DFT results

| compound | symmetry | system | functional | result |
|---|---|---|---|---|
| TaMo3Te8 | - | sheet | PBEsol+SOC | density of states within about 0.2 eV of the Fermi energy 0.569 states/eV per atom |
| ordered Zr0.5Ti0.5Te2 | - | freestanding sheet, biaxial in-plane strain ε = +1.5% | LDA | work function Φ 5.1 eV |
| FePtNi2 | P-6m2 | +2.4% axial strain along [1-100] at fixed cross-section | AM05 | theoretical band gap 0.0 eV |
| CaMgCo2Al8 | Cmmm | +1% biaxial strain in the (001) plane | PBE | longest center-to-vertex distance in the Co coordination polyhedron 2.539 Å; out-of-plane strain ε_⊥ for the (001) orientation -1.018 % |